First-principles data

Calculations on the (112̄0) surface plane of trigonal NiInGaF₆ [P312] (F-terminated, with F beneath) with r2SCAN+U yield an E_surf of 0.54 J m-2.
With r2SCAN+U, we obtain for the (010) surface plane of orthorhombic BaNiO₂ [Cmcm] (Ba-terminated, with 2 O beneath) an E_surf of 0.66 J m-2.
With DFT (r2SCAN), we obtain for the (112) surface of HfRhCu2 [I4/mmm] (ending in HfRhCu2 over HfRhCu2) an E_surf of 1.90 J m-2.
Calculations on the (001) surface plane of orthorhombic SrAu₂Al [Pnma] (Au-terminated, with Al beneath) with DFT (r2SCAN) yield an E_surf of 0.82 J m-2.